DFT results

DFT (PBEsol) predicts that Cd₂ZnSeTe₂ (space group P3m1, trigonal) has an elastic Debye temperature of 184.2 K. DFT-LDA predicts that Hf2TiSiC4 (space group P3m1) (remark: doubtful: it includes the strain energy of another functional's geometry) has a formation energy of -0.14 eV/atom.